DFT results

| compound | space group | theory | V/N [Å3/atom] |
|---|---|---|---|
| ordered TiAuAl$_{0.75}$In$_{0.25}$ | Imm2 | SG4 | 16 |
| GaAl$_{4}$InP$_{3}$Sb$_{3}$ | Pm | PET-MAD-S 1.6 (machine-learned potential) | 25 |